{"formula": "4H-SiC", "sg": "P63mc", "case": "Ga on Si's site next to interstitial F, 4H polytype, charge -1, spin 1/2, on the hexagonal site of Si, about C1 symmetry, nucleus: C with 4 Si at 1.88 to 1.89 Å, 2.81 Å from the atom with the most spin", "xc": "DD-PBE0 on HSE06 geometries", "remark": "this charge is never the stable one", "¹³C Fermi contact term a [MHz]": 20.7, "dipolar part of the ¹³C hyperfine interaction, (A∥ − A_iso)/2 [MHz]": 5.77, "Voronoi spin population of the atom [electrons]": 0.054}
{"formula": "diamond (C)", "case": "N(C)-Ge(C), charge 0, spin 1/2, about Cs symmetry, nucleus: C with 4 C at 1.53 to 1.55 Å, 2.35 Å from the atom with the most spin", "xc": "HSE06 hybrid DFT", "¹³C Fermi contact term a [MHz]": 22.5, "dipolar part of the ¹³C hyperfine interaction, (A∥ − A_iso)/2 [MHz]": 1.95, "Voronoi spin population of the atom [electrons]": 0.019, "integrated s spin density inside the atomic PAW sphere [electrons]": 0.003, "l = 1 component of the spin population in the atom's PAW sphere [electrons]": 0.008}